[DFT (PBEsol)] L12 Cu3Pt, under uniaxial strain of +2.4% in the [001] direction, other dimensions fixed: ρλ perpendicular to the c-axis = 8.508 10⁻¹⁶ Ω m², ρλ along the c-axis = 9.162 10⁻¹⁶ Ω m², energy difference ΔE with respect to the unstrained lattice = 5.118 meV atom⁻¹, σ_uniaxial (tensile > 0) = 5.528 GPa